Compound & Space group & System & Theory & Remark & Result \\
\hline
neutral Cs atom interacting with a neutral Au atom in vacuum & - & lowest state found, E(AB) − E(A) − E(B) & scalar-relativistic PBE0 & not checked against measurements & interatomic potential energy U(r) at r = 0.9 Å 566.8 eV; interatomic potential energy U(r) at r = 1 Å 356.8 eV; interatomic potential energy U(r) at r = 1.1 Å 226.2 eV; interatomic potential energy U(r) at r = 1.2 Å 144.9 eV; interatomic potential energy U(r) at r = 1.3 Å 93.80 eV; interatomic potential energy U(r) at r = 1.4 Å 61.12 eV \\
WOCl$_{4}$ on a Si(100)-(2×1) slab whose dimers each hold one OH and one H, with all OH on the same side of the row & - & molecular adsorption, coverage 0.85 nm⁻² & r²SCAN+rVV10 & the gap nearly closes, so it's sensitive to the cell and method & slab deformation energy 0.23 eV; E$_{def}$(adsorbate) 0.23 eV; adsorbate-surface interaction energy E$_{int}$ at the adsorbed geometry -1.69 eV; non-local van der Waals contribution to the adsorption energy -0.46 eV; change in zero-point energy upon adsorption 0.02 eV; largest harmonic wavenumber of the adsorbed species 1045 1/cm \\
wurtzite Al$_{0.67}$Sc$_{0.33}$N(0001) thin-film capacitor with its top and bottom Al(111) electrodes shorted together & - & film: 8 cation layers, single domain, alloy ordering: zigzag minority-cation chains, electrodes: FCC Al strained to film, interfaces: abrupt & r²SCAN+rVV10 & not checked against measurements; an electrode reconstructed & out-of-plane electric field E$_{z}$ inside the film (negative if antiparallel to P) 0.9 MV/cm \\
bare Mo(110) & - & reaction MoO2Cl2 → MoO2Cl* + Cl* at a full inhibitor layer of HCOOH (bound by HCOOH → CHO2* + ½ H2; 7.2 per nm²), 1.54 nm² cell & r²SCAN+rVV10 & - & reacting Mo-Cl distance at the transition state (shorter of two) 2.49 Å; max of the two reacting Mo-Cl distances at the TS 3.23 Å \\
gaseous MoCl3(OiPr)⁺ & - & cation of: trichloro(isopropoxo)molybdenum & ωB97M-V//ωB97X-D3(BJ) & - & spin multiplicity of the lowest electronic state 2 \\
OH-terminated amorphous HfO$_{2}$ (6.7 OH nm⁻²) & - & reaction O-H* + MoCl5 → O-MoCl4* + HCl at a full inhibitor layer of bis(dimethylamino)dimethylsilane (bound by SiMe2(NMe2)2 + H* → SiC4H12N* + C2H7N; 1.7 per nm²), slab cell with a surface area of 1.19 nm² & r²SCAN+rVV10 & not checked against measurements; includes a rearrangement of the surface; one patch of a glass that a learned potential made & ΔE$_{r}$ for non-interacting reactants going to non-interacting products 0.03 eV \\
bare Ru(0001) as against amorphous Ta$_{2}$O$_{5}$ with 4.7 × 10¹⁴ OH/cm² & - & initial uptake of bis(ethylcyclopentadienyl)ruthenium with no inhibitor, under 10 Pa of precursor & transition-state theory on rev-vdW-DF2//r²SCAN+rVV10 (no better than guessing on published processes) & this method missed its lab check on sticking probabilities; first steps on ideal surfaces, not a film's selectivity; one patch of a glass that a learned potential made; the slab has a lower form; this approach missed its lab check on selectivity; uptake on Ru(0001) may be too high & orders of magnitude by which uptake on Ru(0001) is faster than on Ta$_{2}$O$_{5}$ at 150 °C 11.0; orders of magnitude by which uptake on Ru(0001) is faster than on Ta$_{2}$O$_{5}$ at 250 °C 9.8; orders of magnitude by which uptake on Ru(0001) is faster than on Ta$_{2}$O$_{5}$ at 350 °C 9.2 \\
dangling bond of N3≡Ga• type near the Al$_{0.25}$Ga$_{0.75}$N(0001)/Al$_{2}$O$_{3}$ interface & - & 0.9 Å into the Al0.25Ga0.75N from interface 1, the Ga face, (0001), of Al0.25Ga0.75N against Al2O3, total charge 0, reaction: Ga• + HF → Ga-F + H & RPBE & one path at one site in one model; the released atom ends up bonded, not free; not checked against measurements & E$_{TS}$ relative to neutral DB + HF(g) 1.76 eV; energy of the final state with respect to the neutral dangling bond plus free HF 1.36 eV; reaction energy for infinitely separated reactants and products 1.01 eV \\
WSi$_{2}$ & I4/mmm & C11b crystal, shear plane (001), shear direction [100], cell otherwise free to relax & PBEsol & - & true (Cauchy) shear stress when sheared by 1.4% 2.96 GPa; true (Cauchy) shear stress when sheared by 3.5% 7.38 GPa; true (Cauchy) shear stress when sheared by 7% 14.3 GPa; true (Cauchy) shear stress when sheared by 10.5% 20.8 GPa; true (Cauchy) shear stress when sheared by 14% 26.8 GPa; true (Cauchy) shear stress when sheared by 17.5% 32.0 GPa \\
pristine Cu(111) & - & H2O adsorbed on a full inhibitor layer of butylphosphonic acid (bound by BuPO3H2 → PC4H10O3* + ½ H2; 5.4 per nm²), slab cell with a surface area of 1.48 nm² & r²SCAN+rVV10 & includes a rearrangement of the surface & adsorption-induced change in cell dipole moment, positive with the positive end outward 0.06 e Å; work function change upon adsorption -0.07 eV; zero-point energy correction to the adsorption energy 0.14 eV; harmonic entropy change of adsorption, ΔS$_{ads}$(250 °C, 1 bar) -163 J/(mol K) \\
reaction H2* → 2 H* on Si-terminated C54-TiSi2(111) & - & - & r²SCAN+rVV10//rev-vdW-DF2 & the same calculation in rev-vdW-DF2 missed its lab check; DFT didn't follow the whole path & activation energy (E$_{a}$) relative to the adsorbed reactant state 0.14 eV; transition-state energy relative to the gas-phase reactant 0.10 eV \\
V_O near the HfO$_{2}$/Si(001) interface & - & 0.3 Å into the amorphous HfO2 from interface 1, the upper (001) face of Si against HfO2, total charge 0, reaction: among the atoms of the O vacancy + H2, a step that breaks Si-H, Si-H and O-Hf and forms Si-H and Si-H & r2SCAN & one path at one site in one model; not checked against measurements & ΔE = E$_{final}$ − E$_{initial}$ 0.30 eV \\
C$_{2}$H$_{5}$ adsorbate on Ir(211) & - & - & RPBE//rev-vdW-DF2 & the same calculation in rev-vdW-DF2 missed its lab check & formation energy relative to CH$_{4}$(g) and H$_{2}$(g) 1.05 eV \\
CH$_{3}$OH(a) → CH$_{3}$(a) + OH(a) on the tungsten (110) surface & - & - & harmonic transition-state theory on rev-vdW-DF2 & this method missed its lab check on barriers; a structure isn't fully relaxed & base-10 logarithm of the forward reaction rate constant in s⁻¹ at 200 °C 3.7; base-10 logarithm of the forward reaction rate constant in s⁻¹ at 300 °C 5.4; base-10 logarithm of the forward reaction rate constant in s⁻¹ at 400 °C 6.7; log10 of the reverse reaction rate per site in s⁻¹ at unit coverages and 300 °C -10.8; log10 of the reactive sticking coefficient at 300 °C -3.3 \\
c-In$_{2}$O$_{3}$ & - & Ag dopant on an In site, Wyckoff position 24d, coordinated by 6 O at an average distance of 2.19 Å & HSE06 & less sure for a partly filled d or f shell; the host's gap may be too narrow & transition level ε(0/+) measured from the VBM 0.73 eV; donor ionization energy (0/+) 1.87 eV; acceptor ionization energy (−/0) 1.92 eV; transition level ε(−/0) measured down from the CBM 0.69 eV \\
polar orthorhombic (Pca21) HfO$_{2}$ with Gd on 3.12% of the cation sites and F on 1.56% of the anion sites & - & zero external stress, one Hf$_{31}$GdO$_{63}$F SQS supercell, one domain, index 1 for the long axis and 3 for the polar axis, pointing along P relative to fluorite & HSE06 & not checked against measurements & elastic tensor component C$_{11}$ 371 GPa; elastic tensor component C$_{22}$ 416 GPa; elastic tensor component C$_{33}$ 407 GPa; elastic tensor component C$_{23}$ 133 GPa; elastic tensor component C$_{13}$ 105 GPa; elastic tensor component C$_{12}$ 142 GPa \\
reactant complex of the gas-phase oxidative addition MoCp(CO)(NO) + H2O → MoHCp(OH)(CO)(NO) & - & spin singlet & r²SCAN-D4//ωB97X-D3(BJ) (ωB97X-V for some structures) & not checked against measurements & enthalpy change from the free reactants at 298 K -96.4 kJ/mol \\
adsorbed CN on the N/Ti-terminated (100) surface of TiN & - & lateral cell area: 1.07 nm² & optB88-vdW//rev-vdW-DF2 & not checked against measurements & integral formation energy per adsorbate at 0.9 nm⁻² coverage, vs. CH$_{4}$(g), NH$_{3}$(g) and H$_{2}$(g) 2.10 eV; integral formation energy per adsorbate at 1.9 nm⁻² coverage, vs. CH$_{4}$(g), NH$_{3}$(g) and H$_{2}$(g) 2.18 eV; integral formation energy per adsorbate at 2.8 nm⁻² coverage, vs. CH$_{4}$(g), NH$_{3}$(g) and H$_{2}$(g) 2.26 eV; integral formation energy per adsorbate at 3.7 nm⁻² coverage, vs. CH$_{4}$(g), NH$_{3}$(g) and H$_{2}$(g) 2.33 eV; integral formation energy per adsorbate at 4.7 nm⁻² coverage, vs. CH$_{4}$(g), NH$_{3}$(g) and H$_{2}$(g) 2.40 eV; integral formation energy per adsorbate at 5.6 nm⁻² coverage, vs. CH$_{4}$(g), NH$_{3}$(g) and H$_{2}$(g) 2.46 eV \\
anatase-phase TiO$_{2}$ in which 2 In and 1 W replace Ti atoms in a cell of 8 formula units & - & most stable of the configurations tested, unstressed & r²SCAN+rVV10 & this method missed its lab check; these methods wrongly put other TiO2 phases below rutile & E$_{rel}$ (rutile reference) 58.7 meV per formula unit \\
reaction 3 Pt(MeCp)(CH3)3(g) + 1/2 Si2Cl6(g) → Pt3Si(s) + 3 cyclo[C(CH2)CHCHCHCH](g) + 9/4 C2H4(g) + 9/2 CH4(g) + 3 HCl(g) & - & - & CCSD(T) with measured sublimation enthalpies and rev-vdW-DF2's formation energy of the solid & - & Δ$_{r}$H(298 K) -1.41 eV \\
reaction MeCpH* → (MeCp)* + H* on Sc/Si-terminated ScSi(010) (axes c < a < b) & - & MeCpH: 1-methylcyclopentadiene & harmonic transition-state theory on r²SCAN+rVV10//rev-vdW-DF2 & the same calculation in rev-vdW-DF2 missed its lab check on barriers & base-10 logarithm of the forward reaction rate constant in s⁻¹ at 200 °C 11.1; base-10 logarithm of the forward reaction rate constant in s⁻¹ at 300 °C 11.5; base-10 logarithm of the forward reaction rate constant in s⁻¹ at 400 °C 11.7; log10 of the reverse reaction rate per site in s⁻¹ at unit coverages and 300 °C 0.7; log10 of the reactive sticking coefficient at 300 °C 0.0 \\
β-Ga2O3 & C2/m & interstitial C, net spin 1 μB at charge -1 and 0 μB at charge -2 & DD-r²SCAN & the host also self-traps holes; such values missed their lab check & PL band width W(0 K) for hole capture by the -2 state 0.56 eV \\
amorphous In-Zn oxide (In:Zn = 1:2) & - & O atom (bonded to 1 In and 3 Zn at 1.94 to 2.31 Å), defect-free, quenched sample 1 & HSE06 on r²SCAN geometries & such values missed their lab check; a learned potential made the glass; the sign means little, as η is near 1 & ¹⁷O NMR quadrupolar coupling parameter C_Q 1.96 MHz \\
AlN & P6$_{3}$mc & cleavage through a sheet of Ga on Al sites in the (10-10) plane, wurtzite-type, 1 Ga per 4 planar primitive cells (1.62 at./nm²), electrically neutral cell, fracture through the 1.79 Å gap between atomic planes, Al and N in the outermost layer of each face & r²SCAN+rVV10 on r²SCAN geometries & not checked against measurements; may depend on the slab's thickness & change in relaxed cleavage energy per gallium atom (energy of segregation from the crystal to the cleaved surface, negative means embrittlement) -0.31 eV; relative shift of the relaxed separation work from the pure-crystal value -1.5 %; energy per unit cross-sectional area to cleave into two relaxed surfaces 5.16 J m-2 \\
bare Ru(0001) & - & reaction TiCl4 → TiCl3* + Cl* at a full inhibitor layer of butanethiol (bound by BuSH → C4H9S* + ½ H2; 5.7 per nm²), less one molecule per cell,, 1.57 nm² cell & optB88-vdW//r²SCAN+rVV10 & not checked against measurements; the inhibitors move aside, over an unknown barrier & ΔE$_{r}$ for forming the adsorbed products from the non-interacting reactants -0.77 eV \\
gaseous GaBr2I & - & name: dibromoiodogallium & ωB97X-D3(BJ) & - & harm. freq. (mode 1/6, ascending) 70 1/cm; harm. freq. (mode 2/6, ascending) 80 1/cm; harm. freq. (mode 3/6, ascending) 108 1/cm; harm. freq. (mode 4/6, ascending) 213 1/cm; harm. freq. (mode 5/6, ascending) 342 1/cm; harm. freq. (mode 6/6, ascending) 362 1/cm \\
a-SiCN:H with 39 at.% H (modeled as Si$_{36}$N$_{22}$C$_{28}$H$_{54}$) & - & reaction Si-H + NH3 → Si-NH2 + H2 of one molecule with one Si-H bond, via the lowest-energy TS located among the bonds studied & r²SCAN+rVV10 & barely checked against measurements; the glass is a bond-switching model; probably about 0.2 eV too low, to judge by coupled cluster on molecules & activation energy relative to the molecule's lowest-energy state next to the bond 1.24 eV \\
Nb_Mo–H_ad defect pair in a free-standing trigonal-prismatic (2H) MoTe$_{2}$ monolayer & - & - & rev-vdW-DF2 & - & equilibrium charge state at midgap 0.00 e \\
bare NiAl(110) surface & - & C atom (bonded to 3 H and Al) of intact adsorbed AlMeCl2, adsorbate coverage of 1.08 per nm² & r²SCAN on r²SCAN+rVV10 geometries & - & ground-state partial charge on C from Bader analysis -0.72 e; C Bader charge (core-hole state, incl. hole charge) -1.37 e; increase in the adsorbate's Bader electron population with the core hole (an overestimate of the charge transfer) 0.43 \\
an isolated pair of neutral Fe and Re atoms & - & lowest electronic state found, head-on collision, by centre-of-mass energy & scalar-relativistic CCSD(T) & not checked against measurements; lacks spin-orbit coupling, which matters here & classical turning point at 10 eV 1.460 Å; classical turning point at 30 eV 1.271 Å; classical turning point at 100 eV 1.053 Å \\
the gas-phase dissociative ionization e⁻ + SiHFClI → SiHFI⁺ + Cl + 2 e⁻ & - & - & B2GP-PLYP-D3(BJ)//ωB97X-D3(BJ) & not checked against measurements & 0 K thermochemical threshold energy 12.35 eV \\
interstitial H in amorphous In-Zn oxide (In:Zn = 1:1) & - & charge -1, as a hydroxyl whose O is bonded to Zn at 1.96 Å, Zn at 2.03 Å, Zn at 2.04 Å, with the next O 1.49 Å from H & r2SCAN & a learned potential made the glass; this method's wavenumbers just missed their lab check & calculated harmonic O-H stretch frequency 2427 1/cm; interatomic distance of the O–H bond 1.031 Å; net Bader charge of H 0.64 e \\